First-principles data

amorphous InGaZnO4 (cooled at 270 K/ps), O atom (of a hydroxyl; neighbours Ga at 1.91 Å (which has 4 O), In at 2.24 Å (5 O), Zn at 2.33 Å (5 O); H at 0.973 Å; 0.97 Å from the defect) at interstitial H (charge -1; as a hydroxyl; nearest metals Ga at 2.5 Å, Zn at 2.6 Å, Ga at 2.6 Å, In at 2.8 Å and Ga at 3.0 Å) / HSE06 on r2SCAN geometries (remark: such values missed their lab check; a learned potential made the glass; metals trap two of the electrons, and in HSE06 such forms are almost never as stable as charge +1; includes a lasting rearrangement of the glass) / quadrupole coupling C_Q of ¹⁷O -6.19 MHz / field-gradient asymmetry η 0.34